Calculated properties

r2SCAN gives CaCu4Ag (space group Cmmm, orthorhombic) a shear modulus of 40 GPa and a Young's modulus of 106 GPa.
r2SCAN gives EuIr4In2Ge4 (space group I-42m) a magnetic moment of 0.00 μB/atom.